Formula  Symmetry  Theory  Result
Ga5As3Se3  Pmm2  r2SCAN+rVV10  vibrational free energy (200 K) 8 meV/atom
MgMn2S4  P2/m  r2SCAN meta-GGA  vibrational free energy (298 K) -1 meV/atom
Sb2OSe2  C2/m  r2SCAN+rVV10  vibrational free energy (200 K) 4 meV/atom